Simulation summary

formula, symmetry, case, functional, remark, substitution energy E_sub [eV]
Ga4Al3As7, R3m, "Cd substituting for Al (site 2 of 3), 1 in 9", r²SCAN+rVV10, doubtful: it includes the strain energy of another functional's geometry, 1.7